Relaxed structures from a DFT study of these cases:
- N on O's site with added F near the interface of amorphous SiO2 on amorphous InGaZnO4
- N on O's site near the interface of amorphous SiO2 on amorphous InGaZnO4

They can include metastable forms and reference structures, such as a clean host or a free molecule. Learned potentials proposed many of the starting structures, and made any amorphous part.

A periodic cell (FGa20In20NO149Si35Zn20, charge +4), relaxed in r2SCAN:
246
Lattice="11 0 0 0 11 0 0 0 26.3236" pbc="T T T"
Si 9.361 10.12 0.076
O 7.673 9.981 0.234
O 4.721 10.235 0.161
O 6.74 1.885 0.439
Zn 0.549 5.767 0.361
O 9.846 0.569 0.456
Zn 8.864 2.13 0.468
O 4.68 3.76 0.579
O 1.605 7.466 0.558
Ga 6.279 0.142 0.712
O 2.144 2.465 0.673
O 2.089 10.367 0.836
In 5.487 5.776 0.928
O 9.66 5.998 0.877
O 10.096 9.076 1.122
O 6.703 7.461 1.171
In 8.761 7.575 1.706
Zn 3.014 3.857 1.84
Ga 0.917 8.796 1.831
O 9.066 3.31 2.005
O 1.097 4.748 2.065
In 1.863 1.017 2.155
Zn 4.489 9.453 2.543
O 5.987 10.804 2.486
O 4.227 5.437 2.638
Ga 10.701 3.643 2.697
O 2.639 8.494 2.875
Zn 7.77 2.536 3.124
O 5.907 2.824 3.144
O 10.895 7.578 3.142
O 0.679 10.323 3.134
O 0.472 2.104 3.294
O 3.147 2.586 3.401
O 3.451 10.943 3.408
O 6.963 5.481 3.547
O 8.134 8.576 3.451
Zn 0.793 5.956 3.606
Zn 3.59 6.991 3.646
Ga 5.412 4.474 3.732
Zn 7.501 10.378 3.668
O 8.528 0.99 4.001
In 5.003 1.196 4.019
Zn 6.723 7.34 4.059
O 5.051 8.259 4.192
Ga 2.162 9.863 4.164
O 10.37 4.599 4.356
In 10.568 0.662 4.52
In 9.729 8.206 4.791
O 2.317 6.131 4.91
Ga 2.488 2.296 5.095
In 8.398 4.879 5.061
O 6.342 10.97 5.215
O 1.63 0.677 5.393
O 7.233 3.208 5.511
O 4.803 4.808 5.484
O 8.091 6.867 5.65
O 1.907 9.041 5.749
O 9.75 10.054 5.666
Zn 5.298 9.402 5.822
O 4.21 2.041 5.905
In 7.907 1.239 6.168
O 10.054 1.941 6.184
Zn 10.835 3.735 6.159
O 10.857 7.13 6.214
Ga 1.666 7.33 6.208
O 1.826 3.62 6.271
Ga 3.15 5.013 6.376
Ga 5.601 3.446 6.603
Zn 6.6 6.482 6.951
O 4.024 10.321 6.975
O 9.345 4.811 7.171
O 6.094 8.241 7.199
In 1.901 10.619 7.203
O 6.138 1.831 7.481
O 2.647 6.451 7.499
Ga 9.801 6.596 7.632
Zn 9.704 9.941 7.585
Ga 4.52 0.934 7.67
O 6.529 4.779 7.708
O 3.954 4.023 7.902
O 7.806 10.718 7.952
Zn 10.451 1.731 8.173
O 8.995 8.164 8.228
O 0.161 10.943 8.328
O 2.765 1.296 8.435
O 8.592 2.186 8.379
Ga 7.285 8.966 8.359
Ga 2.425 3.124 8.519
Ga 7.987 3.933 8.515
O 1.942 8.961 8.646
O 0.577 3.289 8.813
O 0.111 6.213 8.914
O 4.311 8.298 9.026
N 3.778 9.285 8.971
Ga 7.055 1.192 9.121
In 1.928 7.003 9.431
O 5.166 0.623 9.518
Zn 5.099 4.185 9.686
Ga 10.678 4.617 9.75
O 6.711 3.088 9.807
O 8.85 4.945 9.847
Zn 0.77 9.7 10.017
O 6.886 8.893 10.15
O 3.228 3.286 10.309
F 3.468 6.152 10.616
O 6.11 5.77 10.681
In 3.115 1.205 10.821
O 7.494 0.447 10.891
O 10.305 10.437 10.899
In 5.553 10.25 11.079
O 1.354 8.093 11.176
O 3.359 10.192 11.183
Ga 7.878 5.745 11.268
In 8.564 9.414 11.326
O 9.662 2.516 11.351
O 0.431 4.959 11.4
In 7.62 2.488 11.62
Zn 1.987 3.814 11.692
O 1.262 1.769 11.81
O 8.834 7.247 11.794
Ga 10.567 1.014 11.888
Ga 4.952 6.508 11.854
O 4.927 8.307 12.232
O 5.744 2.511 12.455
In 0.33 6.851 12.531
O 7.902 4.424 12.602
Zn 10.034 3.975 12.655
In 2.781 8.967 12.861
O 3.477 1.378 12.986
O 4.583 5.406 13.243
O 5.645 10.932 13.175
O 7.639 9.454 13.295
O 9.908 0.097 13.421
O 2.327 6.829 13.413
Si 5.013 1.438 13.476
O 2.296 4.146 13.566
O 10.441 8.449 13.608
O 1.38 10.265 13.746
O 10.223 5.595 13.763
Zn 8.598 7.715 13.776
Ga 5.81 8.973 13.822
O 10.751 2.665 13.998
Si 3.119 5.495 14.008
Zn 7.898 0.176 14.128
In 1.81 2.038 14.075
Si 10.851 9.933 14.136
O 8.124 2.092 14.219
In 6.405 3.728 14.225
O 6.623 7.391 14.394
O 4.103 9.081 14.637
O 5.273 2.091 14.896
Si 9.505 2.519 15.04
Si 9.839 5.451 15.333
O 9.171 4.004 15.6
O 3.391 5.601 15.586
O 8.687 6.602 15.581
O 6.494 5.046 15.692
Si 7.015 6.531 15.737
O 10.386 9.988 15.698
O 2.063 2.015 16.035
O 9.879 1.51 16.224
O 0.16 5.673 16.18
Si 4.092 9.649 16.192
O 5.502 10.477 16.192
O 7.954 10.823 16.381
O 2.798 10.532 16.49
Si 9.577 10.983 16.684
O 4.433 3.668 17.049
Si 3.595 5.033 17.101
O 6.59 7.316 17.058
Si 6.554 0.132 17.247
Si 2.47 0.985 17.188
O 4.239 8.474 17.261
O 6.326 1.714 17.449
O 2.115 4.838 17.733
Si 0.636 5.488 17.718
O 3.801 1.374 18.038
Si 4.98 2.481 17.991
O 4.449 6.047 18.033
Si 5.253 7.434 17.981
O 1.267 0.847 18.244
O 9.917 10.73 18.216
O 0.648 6.99 18.31
O 10.565 4.556 18.488
O 6.538 10.397 18.676
Si 10.914 0.697 19.093
O 10.077 2.069 19.253
O 5.362 3.086 19.441
O 5.804 7.988 19.399
O 2.66 8.077 19.65
Si 10.328 3.576 19.758
Si 1.201 7.385 19.767
Si 5.931 9.538 19.919
O 4.408 9.937 20.307
O 3.119 4.003 20.43
O 0.251 0.06 20.52
O 0.215 8.428 20.505
O 1.34 6.027 20.619
O 0.651 3.516 20.67
Si 4.695 3.848 20.692
O 9.084 4.117 20.664
O 5.257 5.359 20.894
Si 3.378 8.837 20.895
Si 1.776 4.561 21.108
O 6.783 9.738 21.262
Si 0.651 9.745 21.357
O 2.232 9.637 21.704
O 4.083 7.684 21.811
O 4.928 3.002 22.048
Si 5.028 6.404 22.106
Si 8.812 3.952 22.248
O 7.511 3.054 22.524
O 6.498 6.944 22.464
O 1.939 4.677 22.709
O 6.089 0.817 22.827
O 8.924 8.036 22.84
O 10.885 9.796 22.758
Si 6.793 10.365 22.776
O 10.161 3.361 22.913
Si 6.099 2.411 22.981
O 8.578 5.39 23.047
O 8.373 10.617 23.084
Si 7.89 6.874 23.227
O 4.388 5.559 23.369
Si 9.463 9.474 23.393
Si 2.953 4.997 23.907
O 6.126 9.405 23.881
O 5.777 2.818 24.528
Si 10.596 3.359 24.469
O 0.757 2.267 24.738
O 3.011 3.612 24.771
O 2.391 6.234 24.832
O 7.634 6.917 24.849
O 9.69 9.426 24.988
O 2.997 0.84 25.133
O 10.94 4.845 25.067
O 2.854 9.02 25.084
O 9.148 3.112 25.212
Si 2.251 2.296 25.37
In 8.75 5.199 25.543
In 6.239 8.416 25.625
Si 2.805 7.518 25.737
Si 3.144 10.406 25.901
Si 5.968 3.193 26.076
O 4.362 7.264 26.226
O 6.921 4.517 26.286

A periodic cell (FGa20In20NO149Si35Zn20, charge +4), relaxed in r2SCAN:
246
Lattice="11 0 0 0 11 0 0 0 26.3236" pbc="T T T"
Si 9.395 10.109 0.14
O 7.726 9.992 0.312
O 4.711 10.208 0.291
O 6.758 1.837 0.412
Zn 0.626 5.66 0.446
Zn 8.778 2.166 0.644
O 4.64 3.655 0.62
O 1.712 7.377 0.606
O 9.921 0.568 0.651
O 2.006 2.368 0.678
Ga 6.292 0.129 0.802
O 1.976 10.289 0.774
In 5.454 5.684 0.906
O 9.713 5.9 0.89
O 10.193 9.038 1.083
O 6.812 7.324 1.332
In 0.86 0.835 1.615
In 8.994 7.498 1.828
Zn 2.915 3.596 1.94
Ga 1.038 8.683 1.908
O 9.096 3.255 2.185
O 1.151 4.737 2.179
Zn 4.473 9.621 2.614
O 6.114 10.803 2.568
O 4.415 5.633 2.693
Ga 10.738 3.68 2.841
O 2.689 8.632 2.892
O 6.022 2.875 3.124
O 10.945 7.5 3.111
O 0.641 10.296 3.176
O 0.551 2.074 3.266
O 3.549 0.182 3.416
Zn 6.554 7.373 3.385
Zn 7.873 2.553 3.476
O 8.217 8.493 3.516
O 3.474 3.173 3.737
Zn 3.609 7.115 3.728
Ga 5.23 4.39 3.824
Zn 7.542 10.278 3.824
Zn 0.899 5.947 3.856
O 8.622 0.859 4.123
In 5.188 1.236 4.086
Ga 2.25 10.134 4.15
O 6.864 5.6 4.166
O 5.1 8.37 4.162
O 10.441 4.598 4.47
In 10.668 0.688 4.671
In 9.845 8.187 4.85
O 2.425 6.294 5.039
Ga 2.65 2.325 5.146
O 6.346 10.894 5.33
In 8.506 4.77 5.402
O 1.753 0.711 5.458
O 7.348 3.022 5.454
O 4.865 4.87 5.607
O 2.554 9.19 5.714
O 10.01 10.003 5.787
Zn 5.154 9.395 5.918
O 4.322 1.936 6.004
O 8.58 6.822 5.98
Zn 6.506 6.388 6.073
O 0.151 7.225 6.194
In 7.989 1.165 6.301
O 10.138 1.95 6.277
O 1.915 3.643 6.275
Zn 10.992 3.721 6.29
Ga 3.166 5.077 6.388
Ga 1.893 7.658 6.496
Ga 5.605 3.478 6.77
O 6.139 8.021 7.03
O 9.629 4.728 7.334
In 2.107 10.616 7.317
O 6.865 4.778 7.379
Ga 9.896 6.667 7.487
O 6.226 1.854 7.615
O 2.907 6.514 7.587
O 4.311 10.159 7.637
Zn 9.945 9.941 7.726
Ga 4.617 0.983 7.797
O 4.025 4.043 7.857
O 7.887 10.685 7.931
Ga 7.419 8.866 8.085
Zn 10.534 1.806 8.284
O 9.141 8.227 8.3
O 1.648 8.759 8.275
O 0.344 0.07 8.41
O 2.867 1.368 8.465
O 8.646 2.204 8.461
N 4.933 7.145 8.539
Ga 2.583 3.204 8.604
Ga 7.985 3.949 8.607
O 5.378 6.178 8.798
O 0.193 6.276 8.847
O 0.736 3.325 8.91
Ga 7.13 1.201 9.224
In 1.974 7.068 9.465
Ga 10.701 4.708 9.626
O 5.164 0.718 9.741
O 6.727 8.832 9.822
O 6.763 3.157 9.924
O 8.873 4.981 9.888
In 4.832 9.669 9.963
Zn 0.914 9.752 9.968
O 3.32 3.316 10.445
F 3.561 6.44 10.629
O 2.909 10.133 10.744
In 3.19 1.2 10.833
Zn 5.195 3.947 10.847
O 10.3 10.324 10.843
O 7.698 0.485 10.854
O 6.172 5.789 11.08
In 8.388 9.477 11.111
O 1.302 8.131 11.175
O 9.767 2.5 11.348
O 0.391 4.996 11.342
Ga 7.992 5.727 11.363
Zn 1.861 3.771 11.643
In 7.748 2.43 11.695
O 8.903 7.304 11.735
Ga 10.572 0.912 11.769
O 1.286 1.712 11.823
O 4.767 8.534 12.018
Ga 5.143 6.708 12.274
O 5.747 2.612 12.39
In 0.235 6.882 12.448
Zn 10.16 3.946 12.651
O 8.01 4.374 12.667
In 2.646 8.963 12.755
O 3.557 1.201 12.947
O 4.38 5.305 13.094
O 7.619 9.397 13.164
O 9.869 0.117 13.37
O 5.917 0.151 13.415
O 2.212 6.821 13.38
Si 5.049 1.529 13.468
O 2.155 4.079 13.523
Ga 5.723 9.268 13.54
O 10.229 5.609 13.75
Zn 8.668 7.857 13.655
O 10.522 8.476 13.69
O 1.355 10.378 13.702
Si 2.966 5.444 13.92
Zn 7.869 0.152 14.049
In 1.794 1.921 14.009
O 6.198 7.357 13.958
O 10.74 2.7 14.08
Si 10.832 10.005 14.126
O 8.112 2.086 14.197
In 6.58 3.701 14.313
O 4.05 9.258 14.479
O 5.145 2.317 14.838
Si 9.462 2.571 15.048
Si 9.632 5.533 15.242
O 8.396 6.675 15.232
Si 6.705 6.66 15.386
O 8.96 4.072 15.506
O 3.268 5.593 15.491
O 6.233 5.177 15.565
O 10.357 10.129 15.683
O 2.019 2.124 15.972
Si 3.985 9.757 16.065
O 5.4 10.544 16.221
O 9.753 1.622 16.302
O 10.793 5.814 16.279
O 2.694 10.652 16.351
O 7.887 10.86 16.382
O 6.323 7.562 16.648
Si 9.503 0.063 16.692
Si 3.469 5.09 17.018
Si 2.395 1.074 17.117
O 4.31 3.731 17.082
O 3.991 8.559 17.129
Si 6.48 0.2 17.229
O 6.245 1.792 17.378
O 1.968 4.936 17.631
Si 0.467 5.533 17.723
Si 5.101 7.559 17.754
O 4.36 6.143 17.881
O 3.724 1.407 17.999
Si 4.893 2.525 17.962
O 1.181 0.94 18.165
O 9.864 10.763 18.216
O 0.511 7.002 18.384
O 10.499 4.532 18.544
O 6.487 10.534 18.699
Si 10.886 0.712 19.082
O 5.77 8.066 19.144
O 10.021 2.054 19.346
O 5.309 3.078 19.427
O 2.605 8.004 19.681
Si 10.298 3.563 19.824
Si 1.123 7.362 19.819
Si 5.873 9.552 19.84
O 4.343 9.896 20.249
O 3.112 4.09 20.437
O 0.329 0.044 20.469
O 0.17 8.426 20.564
O 0.643 3.489 20.707
Si 4.685 3.854 20.685
O 1.239 6.015 20.692
O 9.075 4.12 20.759
O 5.321 5.336 20.907
Si 3.361 8.784 20.887
Si 1.747 4.56 21.136
O 6.676 9.642 21.241
Si 0.663 9.75 21.36
O 2.234 9.578 21.733
O 4.136 7.656 21.784
O 4.899 2.981 22.034
Si 5.063 6.373 22.119
Si 8.788 3.927 22.332
O 6.525 6.908 22.543
O 7.469 3.054 22.606
O 1.931 4.636 22.74
Si 6.756 10.316 22.74
O 6.053 0.775 22.775
O 10.883 9.857 22.752
Si 6.048 2.365 22.98
O 10.12 3.3 22.996
O 8.959 8.027 22.961
O 8.347 10.599 22.959
O 8.589 5.365 23.173
Si 7.909 6.868 23.322
O 4.394 5.511 23.358
Si 9.462 9.527 23.381
Si 2.963 4.958 23.916
O 6.191 9.398 23.946
O 5.691 2.72 24.537
Si 10.611 3.276 24.534
O 0.77 2.157 24.725
O 3.001 3.577 24.8
O 2.442 6.202 24.847
O 7.656 6.913 24.95
O 9.705 9.647 24.976
O 10.995 4.747 25.132
O 2.935 8.978 25.119
O 3.041 0.805 25.183
O 9.195 3.017 25.338
Si 2.259 2.249 25.378
In 8.765 5.131 25.579
In 6.294 8.397 25.709
Si 2.877 7.472 25.757
Si 3.154 10.368 25.954
Si 5.919 3.118 26.076
O 6.878 4.453 26.235
O 4.464 7.226 26.193

A periodic cell (FGa20In20NO149Si35Zn20, charge +2), relaxed in r2SCAN:
246
Lattice="11 0 0 0 11 0 0 0 26.3236" pbc="T T T"
Si 9.306 10.107 0.125
O 4.697 10.269 0.117
O 7.613 9.981 0.221
O 6.701 1.885 0.394
O 9.771 0.564 0.498
O 1.535 7.472 0.532
Zn 8.813 2.146 0.573
O 4.633 3.749 0.559
Zn 0.457 5.777 0.556
Ga 6.235 0.16 0.721
O 2.112 2.519 0.753
In 5.375 5.791 0.884
O 2.035 10.421 0.862
O 9.555 6.009 0.986
O 6.613 7.461 1.146
O 9.994 9.049 1.181
In 8.616 7.561 1.837
Ga 0.873 8.755 1.873
Zn 2.956 3.884 1.972
O 8.992 3.279 2.12
In 1.811 1.035 2.224
O 1.025 4.758 2.215
O 5.968 10.803 2.491
O 4.226 5.432 2.633
Zn 4.541 9.405 2.67
Ga 10.607 3.671 2.842
O 2.669 8.473 2.834
O 5.901 2.844 3.1
O 10.922 7.534 3.108
O 0.658 10.27 3.216
O 0.379 2.082 3.365
Zn 7.777 2.562 3.384
O 3.436 10.949 3.377
O 3.094 2.532 3.453
O 8.087 8.535 3.599
Ga 5.462 4.507 3.729
Zn 3.615 6.987 3.711
Zn 7.389 10.301 3.74
O 6.93 5.625 3.866
Zn 0.741 5.941 3.869
In 4.971 1.221 4.003
O 8.495 0.871 4.091
Ga 2.198 9.823 4.138
O 5.059 8.245 4.29
O 10.221 4.609 4.463
In 10.557 0.675 4.67
Zn 6.773 7.421 4.707
In 9.866 8.252 4.759
O 2.331 6.246 4.966
Ga 2.491 2.267 5.186
O 6.168 10.865 5.265
O 4.657 4.568 5.373
In 8.223 4.968 5.411
O 1.597 0.671 5.51
O 7.21 3.083 5.454
O 2.549 9.137 5.756
O 9.956 10.013 5.777
O 8.487 7.019 5.866
O 4.198 1.867 5.962
Zn 4.99 9.289 6.009
In 7.781 1.125 6.147
O 1.728 3.671 6.11
O 0.125 7.222 6.138
Zn 10.781 3.662 6.165
Ga 3.07 5.002 6.271
O 9.88 1.91 6.389
Ga 1.892 7.579 6.447
Ga 5.558 3.469 6.649
O 9.453 4.809 7.24
O 5.963 7.904 7.178
O 6.675 4.899 7.327
In 1.968 10.65 7.333
O 3.081 6.517 7.422
Ga 9.899 6.724 7.449
O 6.171 1.86 7.618
O 4.169 10.18 7.59
Ga 4.513 1.012 7.748
Zn 9.883 9.952 7.697
O 3.945 4.01 7.763
O 7.824 10.63 7.791
Ga 7.351 8.707 8.026
Zn 5.224 6.194 8.213
O 1.559 8.763 8.231
O 9.114 8.225 8.295
Zn 10.348 1.832 8.375
Ga 8.013 4.145 8.414
O 0.209 0.09 8.47
O 2.808 1.4 8.46
Ga 2.565 3.272 8.768
O 0.215 6.316 8.757
O 8.439 2.355 8.866
O 0.65 3.288 8.907
Ga 7.068 0.837 9.074
In 2.127 7.083 9.354
O 5.182 0.546 9.627
Ga 10.817 4.783 9.632
In 4.704 9.447 9.658
O 6.58 3.924 9.791
F 2.408 5.098 9.828
O 4.219 7.351 9.807
O 6.777 8.934 9.777
O 8.961 4.954 9.861
N 5.678 4.886 9.998
Zn 0.905 9.653 9.987
O 3.245 3.03 10.567
O 2.871 10.047 10.724
O 7.732 0.509 10.763
O 6.482 6.169 10.79
In 3.261 1.024 10.864
O 10.35 10.243 10.945
In 8.41 9.455 10.993
In 7.753 2.579 11.2
O 1.403 8.005 11.159
Ga 8.194 5.77 11.345
O 0.272 4.934 11.433
O 9.765 2.403 11.507
Zn 4.666 3.975 11.494
Ga 4.962 6.938 11.486
Zn 1.676 3.622 11.614
Ga 10.614 0.835 11.847
O 9.051 7.318 11.772
O 1.314 1.609 11.936
O 5.791 2.461 12.089
O 4.843 8.649 12.118
O 7.978 4.338 12.539
In 0.233 6.881 12.452
Zn 10.106 3.882 12.73
O 4.383 5.598 12.657
In 2.734 8.949 12.781
O 3.674 1.159 12.991
O 7.713 9.508 12.965
Si 5.196 1.578 13.374
O 2.436 4.063 13.386
O 2.218 6.84 13.423
O 10.016 0.123 13.499
O 6.041 0.208 13.553
Ga 5.849 9.296 13.598
Zn 8.636 7.944 13.692
Zn 8.017 0.273 13.763
Si 3.104 5.506 13.776
O 10.194 5.588 13.758
O 10.536 8.44 13.767
O 1.45 10.28 13.79
In 1.925 1.912 14.028
O 10.907 2.768 14.2
Si 10.924 9.943 14.219
O 8.287 2.101 14.349
In 6.935 3.755 14.408
O 6.651 7.733 14.352
O 4.141 9.282 14.528
O 5.293 2.581 14.604
Si 9.642 2.56 15.17
Si 9.796 5.54 15.311
O 3.559 5.556 15.326
O 6.406 5.326 15.479
O 8.669 6.716 15.511
O 9.103 4.075 15.619
Si 7 6.78 15.624
O 10.472 10.071 15.779
O 2.176 2.077 15.99
Si 4.116 9.75 16.103
O 0.09 5.73 16.198
O 5.498 10.59 16.253
O 9.934 1.58 16.396
O 2.815 10.603 16.493
O 8.011 10.829 16.532
Si 9.616 0.021 16.767
Si 3.685 5.089 16.89
O 4.522 3.727 16.98
O 6.621 7.476 17.011
O 4.207 8.525 17.133
Si 2.525 1.062 17.175
Si 6.589 0.198 17.272
O 6.377 1.804 17.386
O 2.19 4.922 17.514
Si 0.696 5.508 17.675
O 4.492 6.118 17.855
Si 5.244 7.536 17.877
O 3.851 1.462 18.034
Si 5.034 2.559 17.951
O 1.322 0.975 18.244
O 0.696 6.99 18.319
O 10.022 10.729 18.286
O 10.709 4.523 18.505
O 6.486 10.542 18.743
Si 0.002 0.729 19.124
O 10.117 2.07 19.327
O 5.744 8.08 19.324
O 5.423 3.168 19.399
O 2.684 8.085 19.682
Si 10.403 3.581 19.793
Si 1.224 7.391 19.781
Si 5.897 9.601 19.922
O 3.156 4.042 20.382
O 4.383 9.973 20.375
O 0.395 0.078 20.532
O 0.234 8.436 20.517
O 1.351 6.027 20.627
O 0.71 3.496 20.721
Si 4.732 3.886 20.661
O 9.166 4.152 20.694
O 5.279 5.395 20.901
Si 3.389 8.834 20.943
Si 1.825 4.569 21.109
O 6.774 9.745 21.261
Si 0.674 9.744 21.386
O 4.104 7.681 21.841
O 2.236 9.582 21.787
O 4.964 3.016 22.001
Si 5.054 6.41 22.14
Si 8.847 3.982 22.276
O 7.54 3.075 22.509
O 6.522 6.962 22.473
O 2.002 4.677 22.699
O 6.103 0.842 22.819
O 10.865 9.832 22.758
Si 6.783 10.375 22.777
O 8.94 8.054 22.87
Si 6.119 2.439 22.968
O 10.173 3.404 22.995
O 8.588 5.417 23.053
O 8.361 10.625 23.096
Si 7.904 6.893 23.257
O 4.422 5.557 23.399
Si 9.46 9.498 23.428
Si 2.957 5.043 23.928
O 6.106 9.409 23.863
O 5.769 2.869 24.497
Si 10.569 3.407 24.569
O 2.355 6.327 24.735
O 0.733 2.319 24.824
O 2.967 3.684 24.828
O 7.624 6.94 24.866
O 9.691 9.46 25.019
O 2.779 9.086 25.104
O 2.972 0.911 25.189
O 10.907 4.892 25.178
O 9.121 3.139 25.298
Si 2.229 2.362 25.456
In 8.708 5.231 25.627
In 6.185 8.447 25.632
Si 2.729 7.566 25.713
Si 3.101 10.459 25.942
Si 5.931 3.205 26.069
O 4.29 7.292 26.18
O 6.864 4.543 26.292

A periodic cell (FGa20In20NO149Si35Zn20), relaxed in r2SCAN:
246
Lattice="11 0 0 0 11 0 0 0 26.3236" pbc="T T T"
O 4.775 10.28 0.022
Si 9.321 10.033 0.127
O 7.628 9.936 0.172
O 9.78 0.505 0.439
O 6.736 1.858 0.359
O 4.649 3.719 0.541
O 1.525 7.461 0.521
Zn 8.852 2.103 0.589
Zn 0.443 5.744 0.626
Ga 6.293 0.135 0.722
O 2.161 2.508 0.728
O 2.14 10.45 0.806
In 5.38 5.767 0.888
O 9.532 5.982 0.993
O 6.608 7.443 1.159
O 9.977 8.991 1.213
In 8.601 7.51 1.905
Ga 0.897 8.645 1.947
Zn 2.968 3.862 1.998
In 1.914 0.986 2.199
O 9.037 3.147 2.181
O 1.04 4.698 2.237
O 6.075 10.72 2.474
O 4.293 5.356 2.648
Zn 4.649 9.31 2.706
O 2.722 8.399 2.824
Ga 10.659 3.56 2.888
O 5.995 2.763 3.069
O 10.958 7.417 3.117
O 0.768 10.199 3.135
O 0.464 1.975 3.347
O 3.541 10.885 3.308
Zn 7.877 2.389 3.493
O 3.146 2.5 3.451
Ga 5.557 4.424 3.716
Zn 3.671 6.93 3.728
O 8.138 8.437 3.695
Zn 7.405 10.191 3.85
In 5.068 1.149 3.988
O 7.012 5.529 3.951
Zn 0.747 5.837 3.993
Ga 2.291 9.795 4.138
O 8.601 0.673 4.209
O 5.149 8.14 4.25
O 10.29 4.462 4.512
In 10.671 0.512 4.639
In 9.919 8.097 4.816
Zn 6.809 7.307 4.883
O 2.447 6.083 4.966
Ga 2.58 2.177 5.18
O 6.153 10.795 5.258
O 1.792 0.513 5.401
O 7.312 2.865 5.411
O 4.768 4.451 5.382
In 8.24 4.81 5.55
O 2.746 8.958 5.679
O 10.625 9.744 5.769
O 4.289 1.819 5.925
O 8.555 6.883 5.915
O 0.198 6.86 6.039
Zn 5.019 9.285 5.979
Zn 10.864 3.572 6.23
O 10.166 1.755 6.305
O 1.886 3.523 6.307
Ga 3.237 4.933 6.305
In 7.974 1.049 6.356
Ga 1.913 7.458 6.413
Ga 5.675 3.299 6.606
O 6.083 7.893 7.016
In 2.002 10.447 7.243
O 6.826 4.59 7.323
O 9.545 4.665 7.298
O 3.111 6.404 7.468
Ga 9.984 6.527 7.459
O 8.194 10.294 7.457
O 6.178 1.657 7.599
O 4.207 10.102 7.643
Ga 4.5 0.915 7.703
Zn 10.089 9.654 7.659
O 4.055 3.838 7.829
O 1.368 8.564 7.924
Ga 7.479 8.634 7.984
Zn 4.948 6.855 8.245
O 2.748 1.25 8.254
Zn 10.41 1.599 8.325
O 9.21 7.98 8.344
O 8.544 2.11 8.431
Ga 2.427 3.038 8.405
O 0.331 10.916 8.493
Ga 8.03 3.974 8.584
O 0.374 6.057 8.726
O 0.628 3.14 8.863
Ga 6.9 1.425 9.371
In 1.935 7.218 9.4
O 5.018 0.788 9.745
Zn 4.974 4.091 9.702
Ga 10.848 4.593 9.677
O 6.961 6.18 9.735
O 3.868 7.9 9.691
O 6.785 9.137 9.656
O 6.721 3.24 9.865
N 5.544 5.937 9.92
In 4.733 9.719 9.87
O 9.062 4.75 9.954
O 3.208 3.238 10.235
Zn 0.904 9.97 10.162
F 2.958 5.849 10.793
O 7.618 0.729 10.915
In 8.338 9.709 10.924
O 2.774 10.318 10.871
O 10.244 10.543 10.928
In 3.228 1.309 11.003
Ga 8.105 5.887 11.118
O 1.214 8.233 11.135
Ga 4.609 6.868 11.281
O 0.472 5.05 11.375
O 9.711 2.623 11.51
Zn 2.152 4.088 11.587
O 9.002 7.387 11.685
In 7.672 2.745 11.779
Ga 10.562 1.064 11.927
O 1.278 1.847 11.971
O 4.745 8.627 12.056
O 5.64 2.583 12.324
In 0.11 7.01 12.406
O 7.485 4.781 12.458
Zn 10.46 3.963 12.68
In 2.652 9.096 12.762
O 7.559 9.565 12.857
O 4.449 5.832 12.992
O 3.562 1.208 13.11
O 2.119 7.003 13.413
O 9.894 0.193 13.485
O 2.38 4.269 13.494
Ga 5.735 9.302 13.549
Si 5.077 1.641 13.559
Zn 8.484 7.98 13.57
O 5.899 0.237 13.683
Zn 7.879 0.326 13.691
O 10.146 5.614 13.683
O 10.374 8.515 13.742
In 5.879 4.357 13.81
O 1.321 10.333 13.788
Si 3.035 5.732 13.882
O 8.157 2.225 14.016
In 1.854 2.114 14.054
O 10.805 2.783 14.193
Si 10.796 10.009 14.196
O 6.597 7.846 14.4
O 4.034 9.311 14.517
O 5.08 2.675 14.77
Si 9.396 2.641 15.007
Si 9.692 5.552 15.236
O 6.304 5.386 15.476
O 3.4 5.735 15.463
O 8.596 6.751 15.453
O 9.028 4.123 15.574
Si 6.938 6.817 15.62
O 10.36 10.132 15.764
O 2.057 2.123 16.028
Si 4.005 9.771 16.092
O 10.986 5.784 16.154
O 9.635 1.638 16.25
O 5.349 10.643 16.294
O 2.704 10.617 16.509
O 7.863 10.804 16.506
Si 9.457 0.092 16.694
O 4.377 3.812 17.05
Si 3.557 5.179 16.989
O 6.571 7.474 17.043
O 4.139 8.528 17.101
Si 2.435 1.089 17.176
Si 6.477 0.239 17.262
O 6.286 1.842 17.374
O 2.057 4.984 17.59
Si 0.555 5.576 17.641
Si 4.949 2.601 17.925
Si 5.185 7.572 17.88
O 3.767 1.497 18.024
O 4.388 6.178 17.965
O 9.884 10.838 18.221
O 1.243 0.993 18.262
O 0.586 7.058 18.299
O 10.565 4.615 18.498
O 6.418 10.608 18.753
Si 10.891 0.77 19.089
O 10.045 2.133 19.315
O 5.676 8.142 19.323
O 5.373 3.168 19.39
O 2.615 8.169 19.639
Si 1.174 7.432 19.742
Si 10.325 3.645 19.771
Si 5.848 9.656 19.922
O 3.119 4.01 20.413
O 4.339 10.029 20.4
O 0.247 0.08 20.497
O 0.172 8.438 20.516
O 1.377 6.07 20.575
O 0.65 3.567 20.677
Si 4.704 3.887 20.655
O 9.112 4.19 20.721
O 5.222 5.411 20.864
Si 3.33 8.881 20.916
Si 1.79 4.603 21.085
O 6.746 9.774 21.253
Si 0.595 9.767 21.358
O 2.166 9.634 21.747
O 4.05 7.708 21.793
O 4.984 3.028 21.995
Si 5.005 6.436 22.095
Si 8.83 3.973 22.3
O 6.487 6.953 22.43
O 7.557 3.018 22.52
O 1.941 4.721 22.681
O 10.809 9.834 22.744
O 6.071 0.826 22.846
Si 6.745 10.354 22.788
O 8.903 8.023 22.861
Si 6.115 2.425 22.973
O 10.172 3.423 23.008
O 8.529 5.394 23.088
O 8.318 10.585 23.15
Si 7.846 6.88 23.255
O 4.377 5.58 23.35
Si 9.429 9.457 23.444
O 6.061 9.351 23.831
Si 2.921 5.068 23.901
O 5.777 2.882 24.491
Si 10.584 3.41 24.584
O 2.341 6.354 24.712
O 0.758 2.326 24.811
O 2.968 3.705 24.79
O 7.563 6.927 24.86
O 9.712 9.368 25.022
O 3.023 0.93 25.119
O 2.82 9.082 25.078
O 10.918 4.896 25.192
O 9.147 3.128 25.321
Si 2.264 2.366 25.433
In 8.708 5.233 25.618
In 6.159 8.449 25.647
Si 2.727 7.572 25.712
Si 3.169 10.476 25.887
Si 5.956 3.184 26.071
O 4.281 7.268 26.187
O 6.883 4.525 26.299
